Relaxed structures from a DFT study of these cases:
- an O vacancy with added H near the interface of Al2SiO5 on GaN(0001)
- an O vacancy near the interface of Al2SiO5 on GaN(0001)

They can include metastable forms and reference structures, such as a clean host or a free molecule. Learned potentials proposed many of the starting structures, and made any amorphous part.

A periodic cell (Al30Ga75H5N75O75Si15, charge +1), relaxed in HSE06:
275
Lattice="11.4785 0 0 -0.4415 11.47 0 0.5053 -0.5656 23.5528" pbc="T T T"
N 3.578 0.933 0.047
N 0.464 1.674 0.077
N 2.696 3.972 0.1
N 8.069 5.562 0.088
N 10.273 7.858 0.077
N 7.227 8.615 0.065
N 0.982 10.147 0.057
N 9.371 10.881 0.088
Ga 8.448 0.736 0.494
Ga 5.378 1.503 0.499
Ga 7.566 3.741 0.553
Ga 4.511 4.52 0.583
Ga 1.42 5.306 0.647
Ga 9.865 6.019 0.631
Ga 6.687 6.831 0.638
Ga 3.631 7.538 0.553
Ga 5.841 9.845 0.578
Ga 2.804 10.567 0.611
Ga 2.239 2.204 0.706
Ga 10.678 3.01 0.661
Ga 0.578 8.34 0.669
Ga 8.929 9.092 0.738
Ga -0.343 11.391 0.731
N 8.466 0.695 2.484
N 5.394 1.451 2.485
N 7.595 3.744 2.523
N 5.844 9.885 2.545
N 2.289 2.199 2.632
N 10.684 2.985 2.607
N 4.51 4.501 2.56
N 1.425 5.299 2.6
N 9.822 6.044 2.587
N 6.72 6.812 2.596
N 3.614 7.563 2.55
N 0.559 8.336 2.604
N 2.752 10.621 2.573
N -0.351 11.384 2.649
N 8.944 9.104 2.655
Ga 6.713 0.194 3.176
Ga 3.643 0.93 3.203
Ga 8.905 2.472 3.181
Ga 5.832 3.232 3.17
Ga 2.752 4.003 3.206
Ga 11.139 4.771 3.228
Ga 8.043 5.527 3.193
Ga 4.944 6.288 3.182
Ga 1.882 7.066 3.246
Ga 10.272 7.82 3.245
Ga 7.153 8.595 3.216
Ga 4.077 9.342 3.186
Ga 0.997 10.118 3.246
Ga 9.344 10.905 3.232
Ga 0.523 1.706 3.26
N 6.721 0.185 5.143
N 8.921 2.465 5.141
N 5.835 3.231 5.135
N 4.949 6.286 5.147
N 3.633 0.932 5.166
N 0.533 1.698 5.209
N 2.747 3.993 5.171
N 11.142 4.761 5.18
N 8.05 5.521 5.155
N 1.872 7.063 5.197
N 10.272 7.827 5.196
N 7.159 8.589 5.174
N 4.073 9.348 5.157
N 0.986 10.12 5.197
N 9.362 10.894 5.182
Ga 11.572 -0.09 5.833
Ga 8.483 0.695 5.803
Ga 5.394 1.458 5.785
Ga 2.31 2.209 5.807
Ga 10.679 2.978 5.798
Ga 7.598 3.736 5.78
Ga 4.516 4.507 5.785
Ga 1.431 5.272 5.803
Ga 9.814 6.037 5.794
Ga 6.712 6.792 5.775
Ga 3.649 7.562 5.802
Ga 0.558 8.341 5.838
Ga 8.93 9.1 5.798
Ga 5.833 9.868 5.787
Ga 2.755 10.618 5.816
N 5.384 1.462 7.74
N 7.602 3.727 7.738
N 9.824 6.038 7.747
N 6.711 6.78 7.734
N 5.833 9.864 7.748
N 11.569 -0.102 7.805
N 8.497 0.692 7.759
N 2.302 2.199 7.78
N 10.684 2.977 7.756
N 4.513 4.504 7.753
N 1.435 5.274 7.761
N 3.658 7.551 7.762
N 0.579 8.35 7.804
N 8.942 9.091 7.755
N 2.748 10.61 7.788
Ga 6.719 0.195 8.341
Ga 8.049 5.514 8.345
Ga 7.167 8.566 8.339
Ga 3.638 0.92 8.397
Ga 0.517 1.696 8.382
Ga 8.924 2.476 8.412
Ga 5.839 3.241 8.391
Ga 2.752 3.995 8.379
Ga 11.145 4.759 8.362
Ga 4.961 6.271 8.412
Ga 1.901 7.052 8.393
Ga 10.28 7.823 8.378
Ga 4.073 9.327 8.404
Ga 9.347 10.869 8.425
Ga 0.993 10.136 8.476
N 6.704 0.215 10.275
N 0.494 1.693 10.346
N 5.83 3.248 10.35
N 11.16 4.759 10.323
N 8.068 5.513 10.28
N 10.333 7.812 10.328
N 7.16 8.545 10.272
N 3.631 0.91 10.369
N 8.934 2.485 10.385
N 2.734 3.988 10.353
N 4.965 6.238 10.418
N 1.935 7.042 10.356
N 4.078 9.294 10.37
N 9.305 10.86 10.405
N 0.989 10.166 10.514
Ga 5.868 9.865 10.825
Ga 5.395 1.458 10.923
Ga 2.272 2.187 10.866
Ga 1.429 5.279 10.938
Ga 9.819 6.039 10.863
Ga 6.766 6.77 10.907
Ga 11.481 -0.057 11.031
Ga 8.427 0.71 10.979
Ga 10.693 3.002 10.973
Ga 4.49 4.456 11.021
Ga 0.609 8.316 10.959
Ga 8.917 9.024 11
Ga 7.6 3.769 11.05
Ga 3.676 7.529 11.059
Ga 2.832 10.598 11.113
H 8.946 8.679 12.488
H 7.555 3.842 12.608
O 6.077 10.178 12.574
O 2.187 2.07 12.732
O 9.774 5.761 12.722
O 5.333 1.636 12.814
O 1.212 5.492 12.843
O 6.852 6.609 12.785
O 1.155 8.174 12.773
O 11.053 0.443 12.867
O 8.236 0.931 12.873
O 11.094 3.211 12.876
O 4.101 4.095 12.91
O 3.409 10.451 12.869
O 3.778 7.149 13.02
Al 0.576 1.818 13.51
Al 11.134 4.887 13.457
Al 3.784 2.224 13.584
Al 6.743 1.237 13.81
Al 8.299 6.026 13.76
Al 2.144 6.699 13.788
Al 5.471 7.095 13.841
Al 9.541 0.178 13.872
Si 6.506 9.904 14.052
O 8.143 10.088 14.081
Si 0.633 8.872 14.158
O 10.608 9.275 14.256
Si 2.976 10.801 14.364
Si 4.184 4.689 14.451
O 1.49 10.178 14.459
O 5.9 8.563 14.649
O 3.465 0.89 14.654
O 5.419 5.62 14.75
O 8.581 4.654 14.85
O 8.625 7.302 14.81
O 6.439 -0.236 14.931
O 6.999 2.435 14.99
Al 9.099 8.883 14.988
O 4.011 3.216 15.145
O 2.877 5.501 15.07
O 1.058 7.534 15.061
O 0.765 1.713 15.177
O 11.124 5.235 15.232
O 9.638 0.837 15.422
O 3.667 10.297 15.828
Si 9.669 4.786 15.976
Si 6.652 2.489 16.527
Al 11.516 6.72 16.456
O 8.939 9.64 16.489
Al 5.644 -0.345 16.625
Al 1.082 0.843 16.57
O 10.037 3.364 16.746
O 5.314 1.515 16.783
Al 3.612 2.406 16.773
O 0.798 10.593 16.826
O 1.756 3.516 16.945
Al 9.484 1.469 16.974
Al 2.756 5.048 16.989
O 9.717 6.065 17.011
O 6.548 3.926 17.177
O 2.701 0.98 17.307
O 11.15 8.178 17.341
O 1.442 6.192 17.41
Al 2.684 10.639 17.371
O 7.756 1.663 17.469
Al 11.663 3.276 17.611
O 6.557 10.202 17.649
O 3.867 6.6 17.684
O 6.705 6.74 17.731
O 11.294 1.425 17.829
O 3.988 3.881 17.758
Si 8.195 9.834 17.848
Si 0.382 9.452 17.918
Al 8.41 6.737 18.228
O 2.015 9.064 18.161
O 4.236 10.825 18.187
O 9.282 -0.141 18.379
Al 2.395 7.333 18.447
Si 5.315 6.896 18.501
Al 5.553 4.094 18.598
O 8.404 8.484 18.719
O 11.26 4.145 19.044
O 11.22 10.248 19.13
O 4.997 8.328 19.193
Al 5.46 10.073 19.187
Al 10.756 0.223 19.254
O 8.795 5.335 19.302
Al 7.548 1.717 19.361
O 9.153 2.57 19.412
O 5.352 5.595 19.548
O 6.209 2.82 19.617
Si 9.751 4.113 19.636
O 7.041 0.072 19.948
O 2.062 6.966 20.051
O 10.7 0.942 20.907
O 5.33 10.011 21.066
O 1.726 -0.368 21.311
O 7.669 1.971 21.32
O 1.421 2.588 21.333
O 10.155 3.818 21.254
O 2.317 4.744 21.335
O 9.379 7.334 21.309
O 8.01 9.854 21.334
O 4.611 2.64 21.404
O 6.335 7.508 21.359
O 2.909 9.037 21.39
Al 9.44 2.162 21.535
Si 6.244 2.941 21.5
O 6.685 4.486 21.494
Al 5.656 5.884 21.509
O 0.281 6.042 21.489
Si 2.407 6.375 21.506
O 4.041 6.697 21.512
O 0.218 8.663 21.462
Si 6.725 10.797 21.471
Al 0.466 4.25 21.629
Al 4.593 8.45 21.582
Al 7.911 8.145 21.725
Al 0.837 1.01 21.775
Al 3.054 3.225 21.806
Si 1.505 9.601 21.836
Si 10.862 7.331 21.872
H 4.027 0.366 22.582
H 8.532 5.014 22.622
H 9.888 10.231 22.625
N 7.164 -0.338 23.248
N 9.461 1.946 23.431
N 6.316 2.695 23.411
N 2.309 6.534 23.386
N 11.684 4.183 23.545
N 5.469 5.724 23.539
N 4.619 8.749 23.524

A periodic cell (Al30Ga75H4N75O76Si15), relaxed in r2SCAN:
275
Lattice="11.4785 0 0 -0.4415 11.47 0 0.5053 -0.5656 23.5528" pbc="T T T"
N 3.589 0.937 0.032
N 7.242 8.622 0.04
N 0.999 10.149 0.039
N 0.471 1.677 0.061
N 2.703 3.975 0.083
N 8.079 5.567 0.074
N 10.287 7.86 0.059
N 9.386 10.886 0.076
Ga 8.459 0.738 0.492
Ga 5.387 1.506 0.495
Ga 7.574 3.746 0.546
Ga 3.645 7.546 0.537
Ga 10.686 3.016 0.647
Ga 4.515 4.528 0.578
Ga 1.424 5.307 0.633
Ga 9.88 6.019 0.612
Ga 6.7 6.841 0.621
Ga 5.854 9.85 0.562
Ga 2.82 10.568 0.596
Ga 2.246 2.207 0.693
Ga 0.59 8.343 0.654
Ga 8.941 9.095 0.721
Ga -0.327 11.393 0.719
N 8.473 0.701 2.477
N 5.398 1.458 2.478
N 7.599 3.752 2.513
N 3.62 7.571 2.533
N 5.85 9.893 2.529
N 2.293 2.205 2.618
N 10.69 2.992 2.594
N 4.513 4.509 2.55
N 1.431 5.305 2.585
N 9.83 6.05 2.57
N 6.726 6.821 2.579
N 0.567 8.343 2.588
N 8.952 9.112 2.638
N 2.76 10.629 2.558
N -0.342 11.391 2.637
Ga 6.718 0.201 3.17
Ga 3.647 0.937 3.199
Ga 8.911 2.48 3.176
Ga 5.836 3.24 3.166
Ga 2.755 4.009 3.201
Ga 11.145 4.777 3.22
Ga 8.049 5.536 3.182
Ga 4.949 6.298 3.172
Ga 1.888 7.073 3.237
Ga 10.279 7.827 3.231
Ga 7.16 8.605 3.204
Ga 4.083 9.35 3.178
Ga 1.006 10.125 3.239
Ga 9.351 10.912 3.226
Ga 0.528 1.714 3.255
N 6.723 0.198 5.133
N 8.922 2.478 5.132
N 5.836 3.241 5.126
N 8.051 5.533 5.139
N 4.947 6.297 5.132
N 4.072 9.358 5.144
N 3.632 0.942 5.159
N 0.534 1.709 5.203
N 2.746 4.001 5.162
N 11.146 4.768 5.168
N 1.872 7.071 5.185
N 10.276 7.839 5.177
N 7.161 8.604 5.157
N 0.988 10.129 5.188
N 9.364 10.908 5.173
Ga 11.575 -0.079 5.833
Ga 8.483 0.71 5.804
Ga 5.394 1.468 5.785
Ga 2.309 2.22 5.814
Ga 10.679 2.989 5.804
Ga 7.599 3.748 5.779
Ga 4.515 4.517 5.782
Ga 1.432 5.281 5.806
Ga 9.819 6.048 5.782
Ga 6.71 6.806 5.763
Ga 3.647 7.573 5.8
Ga 0.56 8.349 5.837
Ga 8.934 9.112 5.789
Ga 5.832 9.881 5.782
Ga 2.755 10.628 5.819
N 5.379 1.473 7.734
N 7.597 3.746 7.731
N 4.505 4.514 7.739
N 9.83 6.052 7.722
N 6.699 6.803 7.709
N 8.946 9.108 7.738
N 5.825 9.884 7.736
N 11.57 -0.087 7.799
N 8.491 0.714 7.757
N 2.296 2.213 7.783
N 10.676 2.989 7.759
N 1.434 5.285 7.759
N 3.648 7.565 7.753
N 0.577 8.36 7.797
N 2.744 10.622 7.786
Ga 6.715 0.209 8.35
Ga 8.049 5.547 8.326
Ga 7.166 8.588 8.325
Ga 3.634 0.932 8.407
Ga 0.509 1.71 8.398
Ga 8.914 2.5 8.433
Ga 5.832 3.255 8.39
Ga 2.751 4.009 8.4
Ga 11.142 4.773 8.373
Ga 4.952 6.282 8.408
Ga 1.896 7.062 8.409
Ga 10.277 7.831 8.379
Ga 4.07 9.337 8.41
Ga 9.344 10.887 8.42
Ga 0.988 10.144 8.482
N 8.065 5.578 10.231
N 7.165 8.586 10.241
N 6.7 0.227 10.284
N 5.817 3.249 10.335
N 11.156 4.77 10.32
N 10.323 7.823 10.319
N 3.621 0.918 10.375
N 0.479 1.705 10.36
N 8.909 2.521 10.416
N 2.735 4.001 10.37
N 4.939 6.247 10.386
N 1.921 7.052 10.369
N 4.07 9.304 10.373
N 9.301 10.89 10.386
N 0.979 10.171 10.512
Ga 5.868 9.871 10.832
Ga 5.389 1.471 10.931
Ga 2.262 2.201 10.882
Ga 9.804 6.052 10.893
Ga 6.739 6.807 10.894
Ga 11.473 -0.054 11.04
Ga 8.424 0.731 10.993
Ga 10.677 3.026 11
Ga 7.571 3.851 11.034
Ga 1.419 5.285 10.969
Ga 0.59 8.322 10.975
Ga 8.912 9.045 10.984
Ga 4.512 4.472 11.051
Ga 3.669 7.533 11.077
Ga 2.82 10.604 11.118
H 9.034 8.799 12.473
O 6.002 10.167 12.588
O 2.172 2.047 12.746
O 7.314 4.278 12.725
O 9.769 5.728 12.716
O 6.742 6.875 12.705
O 5.321 1.63 12.823
O 1.096 8.173 12.792
O 11.055 0.378 12.895
O 8.251 0.88 12.893
O 11.093 3.189 12.895
O 4.063 4.095 12.915
O 1.193 5.48 12.873
O 3.343 10.444 12.886
O 3.736 7.167 13.033
Al 0.556 1.788 13.527
Al 11.09 4.876 13.493
Al 3.775 2.228 13.593
Al 8.073 5.628 13.637
Al 6.764 1.288 13.801
Al 2.135 6.688 13.81
Al 5.46 7.166 13.847
Al 9.533 0.059 13.897
Si 6.444 9.908 14.069
O 8.089 9.996 14.091
Si 0.575 8.853 14.188
Si 4.225 4.695 14.447
O 10.52 9.103 14.351
Si 2.9 10.805 14.376
O 1.386 10.21 14.457
O 3.43 0.898 14.675
O 5.451 5.65 14.723
O 8.398 7.038 14.663
O 5.788 8.622 14.74
O 6.426 -0.201 14.929
O 8.73 4.468 14.881
Al 8.932 8.605 14.893
O 7.035 2.425 15.022
O 2.905 5.492 15.09
O 1.101 7.552 15.104
O 0.746 1.702 15.2
O 4.054 3.218 15.155
O 11.197 5.237 15.281
O 9.654 0.728 15.45
O 3.618 10.296 15.83
Si 9.741 4.76 16.015
O 8.812 9.317 16.442
Si 6.68 2.487 16.547
Al 11.548 6.721 16.476
Al 5.638 -0.35 16.605
Al 1.085 0.825 16.586
O 5.331 1.518 16.809
Al 3.627 2.399 16.778
O 10.104 3.349 16.837
O 0.789 10.574 16.864
Al 9.515 1.436 16.971
O 1.782 3.497 16.973
Al 2.777 5.041 16.977
O 9.739 6.079 17.014
O 6.587 3.931 17.192
O 2.707 0.973 17.323
O 1.468 6.173 17.433
O 11.179 8.143 17.427
Al 2.689 10.635 17.392
O 7.79 1.657 17.489
O 6.559 10.184 17.631
Al 11.711 3.251 17.692
O 3.895 6.614 17.682
O 6.726 6.757 17.727
O 4.012 3.886 17.761
Si 8.187 9.748 17.805
O 11.322 1.399 17.875
Si 0.406 9.432 17.97
Al 8.434 6.743 18.224
O 2.047 9.064 18.191
O 4.25 10.824 18.187
O 9.35 -0.232 18.264
Al 2.418 7.327 18.449
Si 5.337 6.908 18.499
Al 5.573 4.103 18.595
O 8.395 8.476 18.802
O 11.305 4.12 19.14
Al 10.754 0.173 19.249
O 5.011 8.332 19.22
Al 5.491 10.08 19.173
O 11.25 10.218 19.194
O 8.808 5.324 19.296
Al 7.549 1.724 19.354
O 9.161 2.556 19.45
O 5.378 5.603 19.549
O 6.212 2.82 19.617
Si 9.756 4.106 19.662
O 7.098 0.063 19.912
O 2.072 6.974 20.055
O 10.689 0.914 20.903
O 5.36 10.034 21.058
O 1.749 -0.359 21.299
O 7.655 1.942 21.33
O 1.42 2.581 21.306
O 10.127 3.818 21.288
O 2.337 4.739 21.309
O 9.393 7.331 21.288
O 6.36 7.512 21.34
O 8.05 9.879 21.338
O 4.613 2.614 21.399
O 0.243 8.657 21.446
O 2.937 9.06 21.36
Al 9.433 2.147 21.528
Si 6.244 2.931 21.504
O 6.7 4.476 21.487
Al 5.68 5.885 21.493
O 0.272 6.029 21.462
Si 2.437 6.367 21.496
O 4.065 6.702 21.498
Al 4.618 8.46 21.54
Si 6.758 10.82 21.461
Al 0.463 4.244 21.578
Al 7.934 8.16 21.69
Al 0.835 1.004 21.758
Al 3.056 3.214 21.789
Si 1.527 9.605 21.814
Si 10.877 7.328 21.852
H 4.042 0.371 22.564
H 8.549 5.014 22.606
H 9.898 10.242 22.609
N 7.177 -0.33 23.244
N 9.467 1.946 23.425
N 6.319 2.7 23.41
N 2.322 6.534 23.367
N 11.698 4.182 23.516
N 5.481 5.727 23.522
N 4.635 8.753 23.497
